Calculated properties

r2SCAN+rVV10 predicts that trigonal La2Co2ZnCd (P-3m1, #164) (cell parameters taken from La2Pd2ZnCd) has an electronic density of states near the Fermi level (within about 0.4 eV) of 1.164 states/eV per atom, a DOS spin polarization near EF of -39.59 % and a highest spin moment of any atom of 1.686 μ_B.